DFT results

orthorhombic RhMnAsO (Pmmn) (spins up-up-down-down) was studied in HSE06, where its theoretical band gap equals 0.0 eV.